When Sc2RhGa (Fm-3m) is calculated with r2SCAN meta-GGA, the energy of formation is -0.82 eV per atom.
When Ga3AlSbAs3 (P6_3mc) is calculated with r2SCAN+rVV10, the energy of formation is -0.38 eV per atom.